Calculated properties

anatase (titanium dioxide), (110) surface plane, 5.3 Å film; GGA-PBEsol; surface energy 1.07 J m⁻² [experiment: TiO2 (anatase, I41/amd): mean surface energy = 0.7 J/m²]